Al<sub>7</sub>Cu (#225), neutral point defect Cu<sub>Al</sub> (next to 10 Al and 2 Cu), Al-rich limit, 64-atom supercell by r2SCAN+D3(BJ)-ATM -> energy of formation 0.03 eV
(100) Al<sub>2</sub>LaPdPt surface (#129), t<sub>film</sub> = 4.4 Å by DFT-PBEsol -> surface energy σ 1.30 J m-2
BrC<sub>2</sub>N<sub>2</sub>NiRb (#139) by DFT-r2SCAN -> highest spin magnetic moment among all atomic sites 1.616 Bohr magnetons
(10-10) BaNi<sub>2</sub>Si surface (#166), t<sub>film</sub> = 11.6 Å by DFT-r2SCAN -> WF 3.05 eV
GaIn<sub>3</sub>Se<sub>2</sub>Te<sub>2</sub> (#156), neutral point defect Vac<sub>Se</sub> (site 1 of 4), 48-site supercell, all Δμ = 0 relative to the elemental phases by MACE-MPA-0+D3(BJ) (machine-learned potential) -> energy of formation 2.25 eV
(001) BNiTa surface (#63), t<sub>film</sub> = 7.6 Å by DFT-PBEsol -> theoretical energy gap 0.00 eV
(100) Al<sub>4</sub>As<sub>5</sub>Ga surface (#119), t<sub>film</sub> = 8.0 Å by r2SCAN+D4 -> surface energy σ 0.94 J m-2
(110) In<sub>4</sub>Ni<sub>3</sub> surface (#12), t<sub>film</sub> = 3.9 Å by DFT-PBEsol -> surface energy σ 1.21 J m-2
(110) AlFeRuTi surface (#216), t<sub>film</sub> = 4.2 Å by BEEF-vdW (remark: doubtful) -> WF 4.56 eV
Cd<sub>7</sub>Se<sub>3</sub>Te<sub>4</sub> (#160), point defect As<sub>Se</sub> (site 1 of 3), 1/9 substitution by DFT-HSE06 (remark: doubtful: a missing or small moment may come from starting with too little spin, or none) -> theoretical largest eigenvalue gap in the neighborhood of the Fermi level 0.987 eV, theoretical occupied-unoccupied gap 0.000 eV, total spin moment per cell 0.000 Bohr magnetons, highest spin magnetic moment among all atomic sites 0.034 Bohr magnetons
Ge<sub>2</sub>TaV<sub>2</sub>Zr (#99), neutral point defect Zr<sub>i</sub>, 24-site supercell, all Δμ = 0 relative to the elemental phases by DFT-r2SCAN -> energy of formation 8.17 eV
(010) Br<sub>5</sub>Ca<sub>4</sub>P surface (#12), t<sub>film</sub> = 6.2 Å by DFT-HSE06 -> EA 2.59 eV
Cu<sub>6</sub>Ga<sub>5</sub>Hf<sub>3</sub> (#12), neutral point defect Vac<sub>Hf</sub> (17-fold site), 28-site supercell, all Δμ = 0 relative to the elemental phases by DFT-HSE06 (remark: doubtful: it includes the strain energy of another functional's geometry) -> energy of formation 3.08 eV
RuIr (P-3m1), (10-10) surface, 9.4 Å film by WC -> WF 5.24 eV
AgPt<sub>4</sub> (#12) by DFT (LDA) -> electronic DOS in a window of about ±0.2 eV centered on the Fermi energy 1.438 states/eV per atom
Co<sub>6</sub>IrPt (#187), neutral point defect N<sub>i</sub>, 24-site supercell, all Δμ = 0 relative to the elemental phases by DFT-PBEsol -> energy of formation 0.32 eV
O<sub>4</sub>TaW (#8), 2D sheet, 1-layer by DFT-r2SCAN (remark: doubtful: it includes the strain energy of another functional's geometry) -> E<sub>f</sub> -2.25 eV/atom
TiAl<sub>3</sub> (titanium trialuminide) (#139), point defect Au<sub>Al</sub> (site 5 of 5), x_Au = 8.33% by DFT-PBEsol -> electronic DOS in a window of about ±0.4 eV centered on the Fermi energy 0.482 states/eV per atom
HfRuSi<sub>2</sub>Zr (#12) by MACE-MPA-0 (machine-learned potential) -> θ<sub>D</sub> from elastic constants 413.4 K
AsNb<sub>8</sub>P<sub>7</sub> (#1), neutral point defect O<sub>i</sub>, 32-site supercell, all Δμ = 0 relative to the elemental phases by N12 (remark: doubtful: it includes the strain energy of another functional's geometry) -> energy of formation -1.46 eV
Zr3S2Se4 (C2/m), sheet, 3 layers by rVV10 -> hole eff. mass (directional harmonic avg.) 0.195 m₀
(010) Ge<sub>2</sub>ScY surface (#26), t<sub>film</sub> = 5.6 Å by DFT-r2SCAN -> mean nearest-neighbour (NN) spacing 2.705 Å, film thickness (nucleus to nucleus) 4.199 Å, minimum nearest-neighbour distance 2.608 Å
Cu<sub>10</sub>Hf<sub>5</sub>Zr (#107) by DFT-r2SCAN -> electronic DOS in a window of about ±0.4 eV centered on the Fermi energy 0.540 states/eV per atom, Zr<sub>3</sub>Cu<sub>5</sub>–Hf<sub>3</sub>Cu<sub>5</sub> mixing energy (P4/mmm endmembers as reference) -1.799 meV atom⁻¹
PtNi2B (Cmcm), (001) surface, 10.5 Å film by DFT-PBEsol -> surface energy σ 2.20 J m-2